When a Ga atom (with a share of the trapped electrons; neighbours O at 1.88, 1.88 and 2.00 Å; nearest metal In at 2.67 Å; 1.7 Å from the defect) at an O vacancy holding one H (charge -1; as H on metal; the missing O was bonded to 3 In and 1 Ga; nearest metals Ga at 1.7 Å, In at 1.9 Å, In at 2.4 Å, In at 2.5 Å and In at 3.6 Å) in amorphous In-Ga oxide (In:Ga = 3:1) is calculated with DFT-r2SCAN (remark: a learned potential made the glass; it may ionize in a larger cell; metals trap two of the electrons, and in HSE06 such forms are almost never as stable as charge +1), the change in s-orbital occupation in the atomic sphere relative to the same atom in the defect-free structure is 0.11.

When a Zn atom (with a share of the trapped electrons; neighbours O at 2.01, 2.02 and 2.03 Å; nearest metal Zn at 2.56 Å; 1.86 Å from the defect) at an O vacancy with one H 3.7 Å away (charge -1; as H on metal; the missing O was bonded to 1 In and 2 Zn; the metals nearest to the vacant site are In at 1.7 Å, Zn at 1.8 Å, Zn at 1.9 Å, Zn at 2.5 Å and Zn at 3.2 Å) in InGaZnO$_4$ (amorphous, low density, 5.24 g/cm³) is calculated with DFT-r2SCAN (remark: a learned potential made the glass; metals trap two of the electrons, and in HSE06 such forms are almost never as stable as charge +1), the change in s-orbital occupation in the atomic sphere relative to the same atom in the defect-free structure is 0.05.

When a Ga atom (with a share of the trapped electrons; neighbours O at 1.89, 1.95, 2.01 and 2.06 Å; nearest metal Ga at 2.48 Å; 1.63 Å from the defect) at an O vacancy with one H 2.9 Å away (charge -1; as H on metal; the missing O was bonded to 3 Ga; the metals nearest to the vacant site are Ga at 1.6 Å, Ga at 1.6 Å, Ga at 2.1 Å, Ga at 3.4 Å and Ga at 3.4 Å) in a-Ga-Zn-O (cation ratio Ga:Zn = 5:1) is calculated with DFT-r2SCAN (remark: a learned potential made the glass; metals trap two of the electrons), the change in s-orbital occupation in the atomic sphere relative to the same atom in the defect-free structure is 0.08.